Measurements on undoped TlPbI3 (Cmcm) find a band gap of 2.3 eV. SCAN predicts that an indium atom occupying a lead lattice site in TlPbI₃ in Cmcm (substitution level 1/6) has a computed widest gap near the Fermi level of 1.140 eV and a computed gap between filled and empty levels of 0.000 eV.

GGA-PBEsol predicts that Pd₅Pt₃Ge₄Si₄ in Pm has a volume of 15.3 Å³ per atom.

PET-OMat-S (machine-learned potential) gives HfZrC in Pmn2₁ a lowest optical phonon at the zone centre (negative if imaginary) of 51.39 cm⁻¹.

GGA-PBE gives PbSiGe₂ in P3m1 a volume of 27.3 Å³ per atom.

GGA-PBEsol predicts that a (010)-oriented HfWO₄ surface in Cmmm (d_slab = 6.9 Å) has a surface energy of 0.97 J/m².

GGA-PBEsol gives a (100)-oriented orthorhombic perovskite LaGaO₃ surface (d_slab = 8.3 Å) a surface energy of 1.18 J/m².

GGA-PBEsol gives a scandium atom occupying an aluminum lattice site in AlN (substitution level 1/18) (remark: doubtful) a substitution energy of 0.09 eV.

PET-OMat-S (machine-learned potential) predicts that a neutral Ni vacancy in NiS in P-3m1 (36-atom cell, S-rich) has a defect formation energy of -0.54 eV.

rev-vdW-DF2 predicts that a freestanding sheet of Sc₄SeTe₅ in Cm (1L) has an electron affinity of 5.08 eV.

GGA-PBE predicts that the (010) surface of W6C5 in C2/m (9.1 Å film) has a surface energy of 2.77 J/m².

GGA-PBEsol gives HfZrTiSiO₈ in Imm2 a volume of 10.8 Å³ per atom.

rev-vdW-DF2 predicts that a neutral titanium monovacancy (next to 2 C and 4 N) in Ti₃CN₂ in P2₁/m (calculated in a cell of 24 atoms) has a density of states within about 0.4 eV of the Fermi level of 0.242 states/eV per atom.